Computed values

kesterite Ag2ZnGeS4 [I-4, no. 82] | DFT-r2SCAN | calculated density 4.66 g/cm3 | energy relative to competing phases -14 meV/atom | cohesive energy 3.35 eV per atom [experiment: Ag2ZnGeS4 (tetragonal): density 4.6799 g/cm³ (calculated from X-ray cell)]
tetragonal BaRh$_2$Ge$_2$ (barium rhodium germanide) [I4/mmm] | revTPSS | calculated density 7.86 g/cm3 | DOS at the Fermi level 0.25 per eV per atom
cubic LiMnGe (lithium manganese germanide) [F$\bar{4}$3m] | DFT-r2SCAN | calculated density 4.15 g/cm3 | energy relative to competing phases 119 meV/atom | cohesive energy 3.08 eV per atom | DOS at the Fermi level 0.22 per eV per atom
hexagonal HfNiAl intermetallic [P$\bar{6}$2m] | DFT-r2SCAN | calculated density 9.51 g/cm3 | energy relative to competing phases -65 meV/atom | cohesive energy 5.57 eV per atom | DOS at the Fermi level 0.33 per eV per atom
rhombohedral Sr$_2$BN$_2$Br [R$\bar{3}$m] | DFT-r2SCAN | calculated density 3.75 g/cm3 | energy relative to competing phases -43 meV/atom | cohesive energy 5.06 eV per atom [experiment: Sr2BN2Br (trigonal): density 3.77 g/cm³ (X-ray density)]
monoclinic CaSb$_2$F$_8$ [C2/m] | r2SCAN+rVV10 | calculated density 4.24 g/cm3 | energy relative to competing phases 23 meV/atom | cohesive energy 4.33 eV per atom
monoclinic LiV$_2$N$_3$ (lithium vanadium nitride) [C2/m] | DFT-r2SCAN | calculated density 5.02 g/cm3 | energy relative to competing phases 6 meV/atom | cohesive energy 5.35 eV per atom | DOS at the Fermi level 0.41 per eV per atom
Sr2CoGe2O7 [P-421m] | DFT-r2SCAN | calculated density 4.59 g/cm3 | energy relative to competing phases 9 meV/atom | cohesive energy 5.29 eV per atom
cubic Mg$_2$RuH$_6$ (magnesium ruthenium hydride) [Fm$\bar{3}$m] | DFT-r2SCAN | calculated density 3.59 g/cm3 | energy relative to competing phases -94 meV/atom | cohesive energy 3.04 eV per atom
tetragonal Zr$_3$S (zirconium sulfide) [P4$_2$/n] | DFT-r2SCAN | calculated density 6.58 g/cm3 | energy relative to competing phases 36 meV/atom | cohesive energy 5.91 eV per atom | DOS at the Fermi level 0.63 per eV per atom
tetragonal Mn$_5$CuGa$_4$ intermetallic [P4/mmm] | DFT-r2SCAN | calculated density 7.29 g/cm3 | energy relative to competing phases 38 meV/atom | cohesive energy 3.32 eV per atom | DOS at the Fermi level 0.40 per eV per atom
Mg6SiO8 [Fm-3m] | r2SCAN+rVV10 | calculated density 3.52 g/cm3 | energy relative to competing phases 43 meV/atom | cohesive energy 5.60 eV per atom